{"formula": "hydroxylated anatase TiO₂(001) surface (4.7 terminal OH/nm²)", "case": "surface Ti atom (bonded to 6 O; 1.4 Å below the adsorbate-free surface's top heavy atom; one of 2 alike) beside intact adsorbed butanal, at a coverage of 0.78/nm²", "xc": "r²SCAN+rVV10", "remark": "the real surface's full reconstruction is left out; at best metastable, as a reacted form is lower; a bond of the surface opens", "shortest bond length Ti-O [Å]": 1.86, "longest bond length Ti-O [Å]": 2.17}